DFT results

EV93 run on Al7P4As3 [R3m] finished: directionally averaged hole effective mass (harmonic mean) = 0.350 m₀
LDA run on Be4Zn4S5Se3 [P3m1] finished: directionally averaged hole effective mass (harmonic mean) = 0.414 m₀
OFR2 run on LiGeP [R3m] finished: directionally averaged hole effective mass (harmonic mean) = 0.472 m₀
PBEsol run on Ba2NaAuO4 [P4/mmm] (remark: doubtful) finished: directionally averaged hole effective mass (harmonic mean) = 1.166 m₀
LDA run on MgZn2Hg3S5Se [Cm] finished: directionally averaged hole effective mass (harmonic mean) = 0.130 m₀
vdW-DF3-opt2 run on GeBi2Se4 [R3m] (remark: doubtful: the gap is so narrow that the bands may be inverted) finished: directionally averaged hole effective mass (harmonic mean) = 0.310 m₀
r2SCAN+D3(BJ) run on PtClBr3 [Cc] finished: directionally averaged hole effective mass (harmonic mean) = 1.755 m₀
r2SCAN run on Cd4MgS4Se [R3m] finished: directionally averaged hole effective mass (harmonic mean) = 0.442 m₀
r2SCAN run on K3SeO4H [P-43m] finished: directionally averaged hole effective mass (harmonic mean) = 1.870 m₀
r2SCAN-L run on Sc2MgO4 [R3m] finished: directionally averaged hole effective mass (harmonic mean) = 1.087 m₀
WC run on ordered Mg0.5Cd0.5O [R3m] (remark: doubtful) finished: directionally averaged hole effective mass (harmonic mean) = 0.588 m₀
r2SCAN run on NaGaSe2O8 [C2/m] (remark: doubtful) finished: directionally averaged hole effective mass (harmonic mean) = 1.993 m₀